Computed values

Formula, System, Method, Remark, Surface stress component parallel to the 5.01 Å lattice vector (positive = tensile) [N/m], Surface stress τ transverse to the 5.01 Å unit-cell edge (τ > 0 tensile) [N/m], Shear surface stress along the 5.01 Å cell edge (absolute value) [N/m]
"slab model of the orthorhombic Pca21 HfO2 (100) surface (free-standing, 6 cation layers)", "c as the polar axis, unpassivated", r2SCAN+rVV10, not checked against measurements, 1.30, 1.10, 5.86